We ran PBEsol on HSE06 geometries on Mg on Hf's site next to a vacancy of O in monoclinic HfO2 (P21/c) (charge -1, spin 1/2, on the O site with 3 Hf at a mean 2.08 Å, about C1 symmetry, nucleus: Hf with 6 O at 2.03 to 2.23 Å, with the most spin) (remark: hardly checked against measurements for such a metal; the orbital term is left out, and may be large; the isotropic part lacks core polarization) and found that its isotropic ¹⁷⁷Hf hyperfine coupling a is 229 MHz and its axial ¹⁷⁷Hf hyperfine coupling b (A∥ = a + 2b) is 14.8 MHz.